| Formula | Case | Functional | Result |
|---|---|---|---|
| K2NiF4-type Rb2MgF4 | ε = +3% along [100], all other strain components zero | r2SCAN+D3(BJ) | energy relative to the unstrained cell 3.293 meV/atom; uniaxial stress, positive in tension 2.558 GPa |
| cubic ZnSe | ε_biax = +2% in the (110) plane, all other strains zero | PET-MAD-S 1.6 (machine-learned potential) | energy relative to the unstrained cell 7.930 meV/atom; mean in-plane stress, positive in tension 2.662 GPa |